Calculated properties

Compound & Space group & Theory & Remark & Net magnetic moment [μB per atom] \\
\hline
La₃ZnCrS₇ & No. 173 & r²SCAN & - & 0.00 \\
BaMn₃O₆ & No. 12 & r²SCAN & the magnetic order is undecided & 0.39 \\
Nb₂V₃Si₄ & No. 14 & r²SCAN & the magnetic order is undecided & 0.00 \\
Sc₁₂Ni₆Bi & No. 204 & r²SCAN & - & 0.00 \\